Calculated properties

compound & system & method & remark & result \\
\hline
(0001)-oriented wurtzite-phase ZnO, surface-hydroxylated to 5.6 bridging OH groups/nm² & C atom (in C4H12GaN2; bonded to 3 H and N; C-N 1.44 Å; one of 2 alike) of the adsorbed product of the step O-H* + Ga(NMe2)3 → O-Ga(NMe2)2* + HNMe2, adsorbed at an areal density of 0.92/nm² & r2SCAN+rVV10 & the slab has an unscreened polarization field; the product may have lower forms & distance from C to its nearest bonded H neighbour 1.09 Å; maximum bond distance r_max(C–H) 1.11 Å; height h above the top non-H atom of the adsorbate-free slab 4.0 Å \\
zinc-blende InP & nearest-neighbor Va_In–O_P pair, charge -1, spin 1/2, about Cs symmetry, nucleus: O with 3 In at 2.18 Å, part of the defect, 4.82 Å from the atom with the most spin & hybrid DFT (HSE06) & - & isotropic part of the ¹⁷O hyperfine tensor 0.22 MHz; ¹⁷O anisotropic HFCC A_aniso (A∥ = A_iso + 2A_aniso) -0.13 MHz; ¹⁷O nuclear quadrupole coupling e²Qq/h 7.27 MHz; η_EFG 0.03; net unpaired spin inside the atomic Voronoi polyhedron 0.001 electrons \\
polar orthorhombic (Pca21) ZrO2 with Y on 3.12% of the cation sites and Cl on 1.56% of the anion sites & stress-free, one quasi-random Zr31YO63Cl cell & hybrid DFT (HSE06) & not checked against measurements & a-axis lattice constant 5.293 Å; lattice parameter b 5.084 Å; lattice constant c 5.104 Å \\
Ru(0001) with no preadsorbed species & band of the antisymmetric N-H stretch of NH2 bonded to two Ru (2 modes per cell) at the reacting site after the step N2H4 → NH2* + NH2* (N2H4 dissociates at its N-N bond), A_cell = 1.0 nm² & r2SCAN+rVV10 & such values missed their lab check in r2SCAN+rVV10; the product may have lower forms & intensity-weighted mean harmonic frequency 3495 cm⁻¹; anharmonic wavenumber ν̃_anh (Morse approximation) 3326 cm⁻¹; harmonic wavenumber with deuterium substituted for hydrogen 2576 cm⁻¹ \\
am-HfO2 with a surface F concentration of 6.7 at./nm² & C atom (bonded to 3 H and C; C-C 1.52 Å) of intact adsorbed Ru(EtCp)2, adsorbed at an areal density of 0.84/nm² & PBEsol ΔSCF on r2SCAN+rVV10 geometries & its lab check passed, but had no case like this; one small patch, and a learned potential made the glass; the surface is metastable, as it has a lower form & binding energy E_b of the carbon 1s level with respect to the vacuum level of the surface without adsorbates (calibrated to one measured line) 289.98 eV \\
2H-AlN & nearest-neighbor N_i–N_i pair, charge -1, C1 symmetry, local vibrational mode: the 3rd highest of 3 found about its light atoms & PBEsol at r2SCAN's lattice & the defect has a further local mode, which wasn't calculated & harmonic wavenumber 962 cm⁻¹ \\
clean (001) face of TiSi2 in the C54 structure & surface Ti atom (bonded to 8 Si, and to F of the adsorbate; 0.1 Å above the adsorbate-free surface's top heavy atom; one of 2 alike) beside intact adsorbed TiF4, adsorbed at an areal density of 0.64/nm² & RPBE ΔSCF on r2SCAN+rVV10 geometries & its lab check passed, but had no case like this; the thin slab distorts; the surface is metastable, as it has a lower form; its calibration, in a metal, may not carry over & Ti 2p3/2 core-level binding energy relative to E_F (calibrated against one experimental peak) 454.25 eV \\
A-type La2O3 & nearest-neighbor Va_La–N_O pair, charge +1, at a 4-fold site of O, C1 symmetry, local vibrational mode: the 2nd highest of 3, an asymmetric O-N-O stretch & DFT (r2SCAN) & - & fraction of the mode's kinetic energy localized on the defect's N atom 0.60; fractional contribution to the kinetic energy of the mode from one oxygen atom located 1.38 Å from the defect nitrogen 0.19; fractional contribution to the kinetic energy of the mode from one oxygen atom located 1.36 Å from the defect nitrogen 0.18; tilt of the defect N atom's oscillation direction away from the c-axis 47 deg \\
bromellite (BeO) & Pb_Be center & DD-RSH-CAM & - & r_min(Pb–O), charge state q = -1 2.19 Å; magnitude of the Pb displacement from its lattice site for defect charge -1 0.19 Å; r_min(Pb–O), charge state q = -2 2.21 Å; magnitude of the Pb displacement from its lattice site for defect charge -2 0.25 Å; r_min(Pb–O), charge state q = -4 2.19 Å; magnitude of the Pb displacement from its lattice site for defect charge -4 0.29 Å \\
interstitial H near the amorphous SiO2/β-Ga2O3(010) interface & 0.0 Å into the β-Ga2O3 from interface 2, bonded to 1 O at charge +1, bonded to 1 Ga at charge -1 & DFT (r2SCAN) & one site in one model; the H stays a proton, with its electrons on the stack's own atoms; the same calculation in HSE06 missed its lab check & effective correlation energy U (negative for negative-U behavior), charge state 0 -0.10 eV \\
a Ge dangling bond (backed by two Ge and one O) near the interface of Al2O3 on Ge(001) & 0.9 Å into the Ge from interface 1, the upper (001) face of Ge against Al2O3, total charge +1, reaction: Ge-H → bare Ge + H in a nearby bond & hybrid DFT (HSE06) & one path at one site in one model; the bonds that change differ from those named; an end point may not be fully relaxed; not checked against measurements & final-state energy relative to the neutral passivated site and a hole at the Ge valence-band maximum 0.69 eV \\
surface reaction H2O* → OH* + H* over Ir(211) in the presence of 1.6 adsorbed acac groups per nm² & 1.82 nm² cell, acac: acetylacetonate & harmonic transition-state theory on rev-vdW-DF2 & this method missed its lab check on clean surfaces' barriers; the layer has a lower arrangement that the search missed; counts from the reactant's rearranged layer; the top may be too high, as its layer is in a higher form than the reactant's; the search may have missed a lower arrangement of the layer & log10(k_rev/s⁻¹) at 300 °C, per site at unit coverages 2.3 \\
beta-Si3N4 & Ir_i center, charge +2, spin 1/2, about Ci symmetry, nucleus: N with 3 Si at 1.78 to 1.80 Å and 1 Ir at 2.26 Å, 2.26 Å from the atom with the most spin, mean of 2 alike & hybrid DFT (HSE06) & - & smallest-magnitude principal value of the ¹⁴N hyperfine tensor 1.38 MHz; nitrogen-14 hyperfine interaction tensor eigenvalue with the middle absolute value 1.43 MHz; A(¹⁴N) principal value (largest in magnitude) 2.37 MHz; core-polarization contribution to the ¹⁴N isotropic hyperfine coupling constant 0.05 MHz \\
SiH3CH3* → CH3* + SiH3* on tetragonal MoSi2(112) (Si-terminated) with 4.0 N(CH3)2/nm² preadsorbed & lateral cell area: 1.24 nm² & RPBE//rev-vdW-DF2 & an adsorbed state may be short-lived; the barrier may be too low, as DFT didn't follow the whole path & E_a,rev (from separately adsorbed products) 1.65 eV \\
bare (110)-oriented surface of rutile-structured TiO2 & N atom (in C6H18HfN3; bonded to 2 C and Hf) of reacted Hf(NMe2)4 (split into C6H18HfN3 (on O and Ti) and C2H6N (on Ti)), adsorbed at an areal density of 0.87/nm² & PBEsol ΔSCF on r2SCAN+rVV10 geometries & not checked against measurements; other products may be lower & N 1s core-electron binding energy shift (ΔCEBE) relative to N coordinated by 2 C and one Hf in the free TDMAH molecule 0.78 eV \\
aqueous cleavage of the Si-H bond of Si-H on the dimer of a nine-atom cage cut from Si(100) and capped with H (a cluster model of silicon) by HF with H3O⁺ & 1 M pre-complexed etchant, +3 explicit H2O, direct reaction, no adduct formed & ωB97M-V/SMD//B3LYP-D4 & this method missed its lab check & Gibbs free energy of the reactant complex relative to the separated reactants at 25 °C 28.2 kJ mol⁻¹; activation free energy ΔG‡ for Si–H scission with Si–F bond formation and H transfer at 25 °C (referenced to infinitely separated reactants) 137.6 kJ mol⁻¹ \\